First-principles data

Formula  Case  Method  Remark  Shortest nonbonded Br···N distance between adsorbate Br and surface N [angstrom]  Largest Δr(Br–H) upon adsorption [angstrom]
HBr on β-Si₃N₄(101̄0) with surface coverages of 4.5 NH₂/nm² and 4.5 NH/nm²  associative (non-dissociative) adsorption at 0.76 nm⁻²  r2SCAN+rVV10  at best metastable, as a reacted form is lower in r2SCAN+rVV10  3.13  0.009